Compound & Space group & Theory & Result \\
\hline
NaLiPdSe₂ & No. 36 & r2SCAN shifted to the HSE06 gap & computed E_onset − E_g 0.59 eV; direct absorption onset at α = 10 μm⁻¹ 2.22 eV; absorption coefficient at 589 nm from direct transitions 3.3 per μm; ideal solar cell efficiency for a 0.5 μm thick absorber with direct absorption only 13.7 % \\
RhPd₂Pt₅ & No. 69 & r2SCAN meta-GGA & Drude plasma energy ħΩ_p 6.09 eV; rms Fermi velocity ⟨v_F²⟩^(1/2) 4.33 ×10⁵ m/s; interconnect figure of merit ρλ 6.81 ×10⁻¹⁶ Ω m²; smallest intraband plasma frequency 5.95 eV; largest principal value of ω_p 6.29 eV; ρλ along the most favorable axis 6.53 ×10⁻¹⁶ Ω m² \\